HISS run on NiVP2 (P63/mmc) finished: calculated band-gap energy = 0.00 eV